First-principles data

HSE06+D3(BJ)//r²SCAN+rVV10 gives an adsorbed 4-atom W cluster on hydroxylated monoclinic-phase HfO2(-111) carrying 2.3 terminal and 2.3 bridging OH per nm² (putative global minimum, unreacted with the surface) (remark: the same calculation in r2SCAN+rVV10 missed its lab check; rests on an intact structure that is metastable against reacting with the surface) a −E_form per atom of the adsorbed cluster, relative to isolated adatoms (positive = stable) of 2.37 eV, an E_bind per atom, free-atom reference (positive = stable) of 4.71 eV and a reaction energy for dissociation into adsorbed fragments of 2 and 2 atoms of 4.63 eV.
HSE06 gives the N–Zn complex (N_O–Zn_Al) in sapphire (aluminum oxide) (charge +1, spin 1/2, about C1 symmetry, nucleus: N with 1 O at 1.42 Å, 2 Al at 1.94 to 2.03 Å and 1 Zn at 2.22 Å, part of the defect and with the most spin) (remark: this charge is never the stable one) an a_iso(¹⁴N) of 29.7 MHz, a dipolar hyperfine coupling T of ¹⁴N (A∥ = A_iso + 2T) of 38.7 MHz, a CQ(¹⁴N) of -7.49 MHz, an EFG asymmetry (Vxx − Vyy)/Vzz of 0.56, a site spin magnetisation (Voronoi-cell integration) of 0.717 electrons and a PAW-sphere s spin population of the atom of 0.020 electrons.
ωB97X-D3(BJ) predicts that the bimolecular gas-phase exchange TaH3(CH3O)2 + SiH4 → TaH4(CH3O) + SiH3OCH3 has an interatomic distance R(Ta-H) of the newly created bond in the first product of 1.75 Å, a Mayer bond order of the new Ta-H bond in the first product of 0.97, a charge on Ta in the first product from Hirshfeld population analysis of 0.60 e, a distance between the newly bonded Si and O atoms in the second product of 1.65 Å, a Mayer bond order (MBO) of the newly formed Si–O bond in the second product of 1.13 and a Hirshfeld charge on Si in the second product of 0.38 e.
r2SCAN predicts that an O vacancy near the interface of SiO2 deposited on the polar faces of Al0.25Ga0.75N (SiO2/Al0.25Ga0.75N interface #2 (N-polar, (000-1)), 4.7 Å on the amorphous SiO2 side, bonded to 2 Si) (remark: one site in one model; its rebonding leaves an atom further out short of a bond; the same calculation in HSE06 missed its lab check) has an effective correlation energy U for defect charge q = +1 of -1.42 eV.
r2SCAN predicts that a Zn atom (neighbours O at 1.95, 2.11 and 2.23 Å; H at 1.73 Å; nearest metal Zn at 2.67 Å; 1.66 Å from the defect) at an O vacancy with one H 2.3 Å away (charge -1; as H on metal; the missing O was bonded to 1 Ga and 3 Zn; the metals nearest to the vacant site are Ga at 1.5 Å, Zn at 1.7 Å, Zn at 1.7 Å, Zn at 2.6 Å and In at 3.4 Å) in a-InGaZnO (In:Ga:Zn = 1:3:6) (remark: not checked against measurements; a learned potential made the glass; metals trap two of the electrons, and in HSE06 such forms are almost never as stable as charge +1; without the cell's charged background, about 0.2 eV higher per unit of positive charge; with the core hole its sign may differ) has an initial-state contribution to the Zn 1s binding energy shift from the average over Zn atoms in the defect-free film of 0.85 eV and a Zn 1s binding energy shift without final-state effects, relative to the same atom in the absence of the defect of 0.82 eV.
DD-r²SCAN predicts that the Si–vacancy complex (Si_Ga–V_Ga) in IGZO (P2/m, No. 10) (cation-ordered structure, total magnetic moment 1 μB for q = +1 and 0 μB for q = 0) (remark: one charge is never the lowest (negative U); such barriers missed their lab check, and real ones can be far lower) has an electron capture barrier Eb (classical, CCD, initial charge state q = +1) of 0.01 eV, a non-radiative electron-capture barrier by Marcus theory, starting from charge state +1 of 0.02 eV and a Marcus barrier for hole capture in charge state 0 of 0.06 eV.
HSE06 gives the B–Cu complex (B_Si–Cu_i) in alpha-quartz silica (net magnetization 1 μB (q = +1), 0 μB (q = 0)) a configuration-coordinate difference ΔQ between the q = +1 and q = 0 equilibrium geometries of 5.17 amu^½ Å and a maximum atomic displacement between charge states +1 and 0 of 0.50 Å.
r2SCAN predicts that Σ3 (111)[1-10] symmetric tilt grain-boundary diffusion of the substitutional Ti–vacancy pair, vacancy on Ru sites, in CsCl-type RuAl (remark: not checked against measurements; the defect's lowest form includes an antisite, and might come apart; not relaxed in its magnetic state) has a point-defect segregation energy from bulk RuAl (negative if exothermic) of -1.08 eV.